DFT results

- CdGeO<sub>3</sub> [I-4, #82]: r2SCAN density 4.93 g/cm³, ΔE vs. competing phases 97 meV per atom, E<sub>coh</sub> per atom 4.24 eV atom⁻¹ [expt.: CdGeO3 (diopside type, C2/c): density 5.7 g/cm³ (direct density measurement)]
- FeSiO3 [P-1]: r2SCAN+U density 4.76 g/cm³ [expt.: FeSiO3 (ferrosilite, orthorhombic, Pbca): density 3.95 g/cm³]
- B<sub>5</sub>CuS<sub>4</sub> [I-4]: r2SCAN density 3.49 g/cm³, E<sub>coh</sub> per atom 4.85 eV atom⁻¹
- Hf<sub>2</sub>GeO<sub>6</sub> [P-1, #2]: r2SCAN density 8.85 g/cm³, E<sub>coh</sub> per atom 6.85 eV atom⁻¹